First-principles data

formula & space group & case & functional & distance from the C atom to its nearest neighbour, Se (charge +2) [Å] & displacement of the C atom from the lattice site (charge +2) [Å] & distance from the C atom to its nearest neighbour, Se (charge +1) [Å] & displacement of the C atom from the lattice site (charge +1) [Å] & distance from the C atom to its nearest neighbour, Se (charge -1) [Å] & displacement of the C atom from the lattice site (charge -1) [Å] \\
\hline
cubic MgZn$_3$Se$_4$ & No. 215 & $\mathrm{C_{Mg}}$ defect, ordered alloy & DD-RSH-CAM & 2.02 & 0.06 & 1.94 & 0.55 & 1.72 & 2.87 \\